Calculated properties

- CsNa2BiSe4 (I-42m): HSE06 hybrid DFT (remark: doubtful) hole mass (harmonic mean over directions) 4.628 m_e